[dielectric-dependent range-separated hybrid r2SCAN] Re on Mo's site beside O on Se's site in free-standing monolayer 2H-MoSe2 (remark: a charge is only barely stable): preferred charge state when the Fermi level lies at the middle of the band gap = 1 e, maximum stable defect charge q_max = 1 e, lowest stable charge state = -1 e
[rev-vdW-DF2] Cl on N's site beside Cl on N's site in free-standing monolayer h-BN: preferred charge state when the Fermi level lies at the middle of the band gap = 0.00 e
[rev-vdW-DF2] adatom of Cl on free-standing monolayer ZrNCl (β) (remark: a further charge may be stable): preferred charge state when the Fermi level lies at the middle of the band gap = 0.00 e
[dielectric-dependent range-separated hybrid r2SCAN] Mo_W in freestanding 1L WSe2 (2H phase, biaxial strain ε = −2%) (remark: a charge is only barely stable): preferred charge state when the Fermi level lies at the middle of the band gap = 0.00 e, maximum stable defect charge q_max = 0.00 e, lowest stable charge state = -1 e
[rev-vdW-DF2] Cr adatom defect in free-standing monolayer phosphorene: preferred charge state when the Fermi level lies at the middle of the band gap = 0.00 e
[hybrid DFT (HSE06)] CH on Se's site in free-standing monolayer PdSe2 (pentagonal) (remark: a charge is only barely stable): preferred charge state when the Fermi level lies at the middle of the band gap = -1 e, maximum stable defect charge q_max = 1 e, lowest stable charge state = -1 e
[hybrid DFT (HSE06)] Si2ON2 (space group Cmc21), Ir on Si's site, with the pure elements as reservoirs (remark: a hybrid suits this metal reservoir poorly; not checked against measurements): favoured charge state with the Fermi energy at the middle of the band gap = -1 e
[dielectric-dependent range-separated hybrid r2SCAN] Nb-for-In substitution in a freestanding monolayer of InSe: preferred charge state when the Fermi level lies at the middle of the band gap = 0.00 e, maximum stable defect charge q_max = 1 e, lowest stable charge state = -1 e
[rev-vdW-DF2] an adatom of Cr on free-standing monolayer 1T-PtSe2: preferred charge state when the Fermi level lies at the middle of the band gap = 0.00 e
[hybrid DFT (HSE06)] Ni_ad on free-standing ML 2H-WTe2: preferred charge state when the Fermi level lies at the middle of the band gap = 0.00 e, unique stable charge state = 0.00 e
[rev-vdW-DF2 with HSE06 band edges] cubic indium oxide, fluorine at an interstitial site, with the pure elements as reservoirs (remark: a lower state may be missing; the guest may have taken a host atom's site; not checked against measurements): favoured charge state with the Fermi energy at the middle of the band gap = 1 e
[r2SCAN+rVV10] P-for-O substitution in a freestanding monolayer of BiOCl (remark: a further charge may be stable): preferred charge state when the Fermi level lies at the middle of the band gap = 2 e
[rev-vdW-DF2] O_Te + O_Te defect pair, side by side in one Te plane, in free-standing 1L 2H-MoTe2: preferred charge state when the Fermi level lies at the middle of the band gap = 0.00 e